{"compound": "tetragonal Zr2Pd2CuAgIn2", "space_group": "P-4m2", "method": "DFT-r2SCAN", "Zr 4d orbital occupancy per atom": 3.1, "occupied Zr 4d band centre relative to EF [eV]": -2.31, "Pd 4d orbital occupancy per atom": 9.2, "occupied Pd 4d band centre relative to EF [eV]": -3.42, "Cu 3d orbital occupancy per atom": 9.7, "occupied Cu 3d band centre relative to EF [eV]": -3.21}
{"compound": "hexagonal Mg4Rh2SnSi", "space_group": "P-6m2", "method": "DFT-r2SCAN", "Rh 4d orbital occupancy per atom": 8.7, "occupied Rh 4d band centre relative to EF [eV]": -2.56, "Sn 5s orbital occupancy per atom": 1.5, "occupied Sn 5s band centre relative to EF [eV]": -7.97, "Sn 5p orbital occupancy per atom": 3.4, "occupied Sn 5p band centre relative to EF [eV]": -3.10}
{"compound": "CuAgGa2Po2Se2", "space_group": "C2", "method": "r2SCAN+rVV10", "Cu 3d orbital occupancy per atom": 9.8, "occupied Cu 3d band centre relative to EF [eV]": -2.04, "Ag 4d orbital occupancy per atom": 9.8, "occupied Ag 4d band centre relative to EF [eV]": -4.05, "Ga 4s orbital occupancy per atom": 1.2, "occupied Ga 4s band centre relative to EF [eV]": -7.13}
{"compound": "tetragonal Sr2NbO4", "space_group": "I4/mmm", "method": "DFT-r2SCAN", "Nb 4d orbital occupancy per atom": 2.9, "occupied Nb 4d band centre relative to EF [eV]": -5.51, "O 2p orbital occupancy per atom": 5.1, "occupied O 2p band centre relative to EF [eV]": -5.58}
{"compound": "rhombohedral GaZr4S8", "space_group": "R-3m", "method": "r2SCAN+rVV10", "Ga 4s orbital occupancy per atom": 1.7, "occupied Ga 4s band centre relative to EF [eV]": -4.37, "Ga 4p orbital occupancy per atom": 1.2, "Zr 4d orbital occupancy per atom": 2.7, "S 3p orbital occupancy per atom": 4.6, "occupied S 3p band centre relative to EF [eV]": -3.93}
{"compound": "ReTeSCl4", "space_group": "I-4", "method": "r2SCAN+rVV10", "Re 5d orbital occupancy per atom": 5.5, "band center ε_5d − E_VBM of occupied Re states [eV]": -2.93, "Te 5s orbital occupancy per atom": 1.9, "band center ε_5s − E_VBM of occupied Te states [eV]": -10.63, "Te 5p orbital occupancy per atom": 3.1, "S 3p orbital occupancy per atom": 4.1}
{"compound": "orthorhombic NbRh2Au", "space_group": "Pmmn", "method": "DFT-r2SCAN", "Nb 4d orbital occupancy per atom": 4.1, "occupied Nb 4d band centre relative to EF [eV]": -3.01, "Rh 4d orbital occupancy per atom": 8.3, "occupied Rh 4d band centre relative to EF [eV]": -2.70, "Au 5d orbital occupancy per atom": 9.5, "occupied Au 5d band centre relative to EF [eV]": -5.37}
{"compound": "hexagonal Y2FeIn3", "space_group": "P63/mmc", "method": "DFT-r2SCAN", "Y 4d orbital occupancy per atom": 2.1, "occupied Y 4d band centre relative to EF [eV]": -1.78, "Fe 3d orbital occupancy per atom": 6.6, "occupied Fe 3d band centre relative to EF [eV]": -2.79, "In 5s orbital occupancy per atom": 1.1, "occupied In 5s band centre relative to EF [eV]": -6.09}